Simulation summary

Task: estimate the LAK on r2SCAN geometries result for an O atom (bonded to 4 In and 1 Zn; 3.76 Å from the defect) at an O vacancy holding one H (charge -1; as H on metal; the missing O was bonded to 2 Ga and 1 Zn; nearest metals Zn at 1.7 Å, Ga at 1.8 Å, Ga at 2.6 Å, Zn at 2.9 Å and In at 3.2 Å) in a-In–Ga–Zn–O with cation ratio In:Ga:Zn = 2:1:2 (remark: such values missed their lab check; a learned potential made the glass; it may ionize in a larger cell; metals trap two of the electrons, and in HSE06 such forms are almost never as stable as charge +1; includes a lasting rearrangement of the glass).
Answer: ¹⁷O NMR quadrupolar coupling parameter C_Q 1.42 MHz

Task: estimate the harmonic transition-state theory on optB88-vdW//rev-vdW-DF2 result for Ti(NH2)I2(a) → Ti(NH2)I(a) + I(a) on TiN(100)-N/Ti (remark: the same calculation in rev-vdW-DF2 missed its lab check on barriers).
Answer: log₁₀ of the forward rate constant k_f (s⁻¹) at 200 °C 7.0, log₁₀ of the forward rate constant k_f (s⁻¹) at 300 °C 8.0, log₁₀ of the forward rate constant k_f (s⁻¹) at 400 °C 8.6 and log10(k_rev/s⁻¹) at 300 °C, per site at unit coverages 12.3

Q: What does PBE0-D3(BJ)//ωB97X-D3(BJ) give for gaseous Ge(SiH3)2 (name: bis(silyl)germanium) (remark: not checked against measurements)?
A: The adiabatic ionization potential is 7.72 eV, the vertical electron affinity EA_v is 1.79 eV, the EA_ad is 2.04 eV and the anion vertical detachment energy is 2.17 eV.

Task: estimate the LAK ΔSCF on r2SCAN geometries result for an O atom (of a hydroxyl; neighbours Ga at 2.00 Å (which has 3 O), Ga at 2.03 Å (5 O); H at 0.967 Å; 0.97 Å from the defect) at interstitial H (charge -1; as a hydroxyl; nearest metals Ga at 2.5 Å, Ga at 2.5 Å, Zn at 2.6 Å, Zn at 2.7 Å and Ga at 3.1 Å) in amorphous gallium-zinc oxide (2:1 Ga:Zn) (remark: a learned potential made the glass; metals trap two of the electrons, and in HSE06 such forms are almost never as stable as charge +1; includes a lasting rearrangement of the glass; without the cell's charged background, about 0.2 eV higher per unit of positive charge).
Answer: O 1s binding energy relative to the average for oxygen in the defect-free film 0.73 eV

Q: What does ωB97M-V//ωB97X-D3(BJ) give for the gas-phase reaction Mo(MeCp)(CO)(NO) + SiH3OH → MoH(OSiH3)(MeCp)(CO)(NO) (second reactant: a molecular model of a lone silanol, in its smallest model; surface modeled: silica) (remark: not checked against measurements)?
A: The ΔH‡(298 K) relative to separated reactants on the singlet surface is -15.8 kJ mol⁻¹.

Task: estimate the ωB97M-V/SMD//B3LYP-D4 with no outer waters result for [Co(C10H12N2O8)(H2O)]²⁻(aq) (capped trigonal prismatic, quartet, ligand bound by 2 amine N and 4 carboxyl O; ligand, in any protonation state: ethylenediaminetetraacetate).
Answer: min. Wiberg BO for Co–O(carboxyl) 0.12, maximum bond order (Wiberg) between Co and a coordinated carboxyl O 0.17, Co–ligand Wiberg bond order (amine N donor) 0.16 and Co–OH₂ bond order (Wiberg) 0.10

Q: What does r2SCAN on r2SCAN+rVV10 geometries give for a C atom (bonded to H, C and N, and to Ru of the surface; one of 2 alike) of intact adsorbed 1,3-dimethylimidazol-2-ylidene on bare Ru(0001) slab (coverage 0.99 per nm²)?
A: The C Bader charge (ground state) is 0.22 e, the Bader charge on C in the core-hole state, including the charge of the hole is -0.81 e and the Bader electrons gained by the adsorbate upon core-hole creation (overestimates the charge transfer) is 0.87.

Q: What does ωB97M-V//r2SCAN+rVV10 give for the reaction Ge-H* + HfCl4 → Ge-Cl* + HfHCl3 (ligand's swap with surface hydrogen) on H-covered Ge(100)-(2×1) at 1 ML (one H per dimer atom) (1.28 nm² cell) (remark: not checked against measurements)?
A: The ΔE‡ (from the adsorbed state) is 1.36 eV, the TS energy vs. separated reactants is 0.69 eV, the ΔE‡_rev (adsorbed products) is 0.27 eV and the overall barrier height, largest energy difference between any state and a later, higher one, counting desorption is 1.93 eV.

Task: estimate the CCSD(T)//ωB97X-D3(BJ) result for the gas-phase conversion of ZrF4 to Zr(SiH3)F3 via silylation by Si2H6 with release of SiH3F (remark: not checked against measurements; its basis overbinds saddles with such heavy atoms, so the barrier is probably too low).
Answer: ΔH‡(298 K) relative to separated reactants on the singlet surface 139.6 kJ mol⁻¹

Q: What does r2SCAN+rVV10 give for the B20 CoSi(001) / one sheet of graphene / B20 CoSi(001) junction (listed from the bottom up, matched at 4:15:4 surface cells, strained by up to 1.5%, each crystal's close-packed rows turned from the last one's by 7° then 7°, taking the sheet's zigzag rows) (remark: the same calculation in r2SCAN missed its lab check; an idealized interface; it has moments that may be an artifact; a lower structure may exist)?
A: The work of adhesion (between the graphene and the upper CoSi) is 0.46 J/m².

Task: estimate the r2SCAN+rVV10 result for an m-phase (P21/c) Hf0.5Zr0.5O2(001) capacitor with Mo(110) top and bottom electrodes shorted together (8 cation planes thick, ordered alloy, clamped to the polar phase's lattice, twofold axis a along the polar phase's long axis, bcc Mo strained to fit the film, abrupt single-domain model, at the narrower of its two interfaces) (remark: not checked against measurements).
Answer: surface density of contacts between the film's Zr and the electrode's Mo 15.1 per nm², shortest distance from a film zirconium atom to an electrode molybdenum atom 2.96 Å and mean contact distance d(Zr_film–Mo_electrode) 3.49 Å

Task: estimate the HSE06 result for germanium dangling bond with two Ge neighbors and one O neighbor, near the interface between Ge(001) and Al2O3 (0.3 Å into the Ge from interface 2, the lower (001) face of Ge against Al2O3, total charge 0, reaction: Ge• + HF → Ge-F + H) (remark: one path at one site in one model; the released atom ends up bonded, not free; not checked against measurements).
Answer: E_TS − E(DB⁰) − E(HF, gas) 0.21 eV, final-state energy on the reaction path, measured from the unreacted neutral dangling bond and isolated HF 0.00 eV and reaction energy ΔE_r with non-interacting reactants and non-interacting products 1.83 eV

Task: estimate the r2SCAN+rVV10 result for Lu-substituted AlN in the layered hexagonal phase, kept flat, with Lu at 33.3% cation-site occupancy (clamped to the wurtzite phase's (0001) plane at +3% biaxial strain, one quasi-random Al32Lu16N48 cell).
Answer: volume/cation 22.83 Å^3, c/a 1.329 and mean of the two in-plane normal stresses (positive in tension) -8.2 GPa

Q: What does scalar-relativistic ωB97M-V give for an isolated pair of neutral Se and Ag atoms (lowest electronic state found, spin-unrestricted) (remark: unlike r2SCAN's)?
A: The net number of unpaired spins at a separation of 0.35 Å is 3.

Task: estimate the HSE06 on r2SCAN geometries result for an O atom (bonded to 2 In and 1 Ga; 3.79 Å from the defect) at an O vacancy holding two H (charge 0; as two H on metals; the missing O was bonded to 2 In and 1 Ga; nearest metals Ga at 1.8 Å, In at 2.1 Å, In at 2.4 Å, Ga at 3.4 Å and Zn at 3.5 Å) in a-In–Ga–Zn–O with cation ratio In:Ga:Zn = 3:1:2 (remark: such values missed their lab check; a learned potential made the glass; the sign means little, as η is near 1).
Answer: ¹⁷O NMR quadrupolar coupling parameter C_Q -5.47 MHz

Q: What does r2SCAN+rVV10 give for pseudomorphic aluminum on rhodium (111)?
A: The pseudomorphic strain of the layer relative to its own face-centred cubic (111) plane (positive when stretched) is -5.0 %.

Q: What does optB88-vdW//r2SCAN+rVV10 give for the reaction O-H* + SiH3Cl → O-SiH3* + HCl on amorphous Si2N2O surface terminated with 1.7 NH2, 3.4 OH and 3.4 NH groups per nm² (1.18 nm² cell) (remark: not checked against measurements; its edge-sharing tetrahedra may be unusually reactive; one patch of a glass that a learned potential made; the slab has a lower form)?
A: The reaction energy from the separated reactants to the adsorbed products is -0.45 eV, the net reaction energy with reactants and products at infinite separation is -0.29 eV and the desorption energy E_des of the gas-phase product is 0.16 eV.

Task: estimate the RPBE//rev-vdW-DF2 result for scission of surface-bound Mo(CO)2 into surface-bound Mo(CO) and CO on Mo(321) predosed with N to 10.8 atoms/nm² (1.11 nm² cell) (remark: the surface itself rearranges; the layer rearranges into a higher form than its reference, and a lower one may exist; the layer has a lower arrangement that the search missed; the search may have missed a lower arrangement of the layer; only an estimate, as no saddle converged).
Answer: reaction barrier measured from the adsorbed reactant 1.01 eV

Task: estimate the r2SCAN result for an In atom (bonded to 5 O at 2.08 to 2.25 Å) in amorphous InGaZnO4 (cooled at 270 K/ps) (defect-free, quenched sample 5) (remark: such values missed their lab check, which had only other elements; a learned potential made the glass).
Answer: ¹¹⁵In NQCC (C_Q) 247 MHz and EFG tensor asymmetry 0.72

Task: estimate the r2SCAN + T-matrix and Boltzmann transport result for a Pt-on-Ge substitution (Pt_Ge) in zinc-blende Ge0.5Si0.5 (ordered model, neutral, 1e20 defects/cm³) (remark: this method missed its lab check; rough, as its electronic state depends on the k-points; the real, disordered material conducts heat much less well; rough, as an atom is too loosely held to be harmonic).
Answer: suppression of the phonon thermal conductivity at room temperature 86 % and increase in inverse thermal conductivity at room temperature 46 m K/kW

Q: What does DD-r2SCAN give for Ni on Hf's site in monoclinic HfO2 in P21/c (net spin 2 μB at charge -2 and 1 μB at charge -3) (remark: the carrier changes its orbital on the way; one vibration describes it poorly; from an extrapolated curve; such barriers missed their lab check, and real ones can be far lower)?
A: The non-radiative electron-capture barrier by Marcus theory, starting from charge state -2 is 0.25 eV.

Task: estimate the ωB97M-V//ωB97X-D3(BJ) result for the gas-phase dissociation Ta(NtBu)Br⁻ → Ta(NtBu) + Br⁻ (remark: not checked against measurements).
Answer: energy change on dissociation at 0 K 2.39 eV

Task: estimate the RPBE//rev-vdW-DF2 result for the reaction W((CH3)3CN)2(N(CH3)2)2(g) + 2 SiH4(g) → WSi2(s) + 2 CH3C(CH2)CH3(g) + 2 CH3NCH2(g) + 3 H2(g) + 2 NH3(g) (remark: this method missed its lab check, putting depositions too far uphill).
Answer: reaction energy from total electronic energies 0.46 eV, ΔG at 200 °C with each gas at 1 bar -3.87 eV, ΔG at 300 °C with each gas at 1 bar -4.72 eV and ΔG at 400 °C with each gas at 1 bar -5.57 eV

Task: estimate the PBEsol result for the jump of one matrix molybdenum atom into an adjacent vacant molybdenum site in monoclinic Al-Mo compound Al8Mo3 in C2/m, #12 (3.33 Å jump with fractional vector -0.19, 0, -0.32, from the 4i Mo site to an equivalent one, cell with β = 101°) (remark: not checked against measurements).
Answer: saddle-point energy relative to the initial state 3.46 eV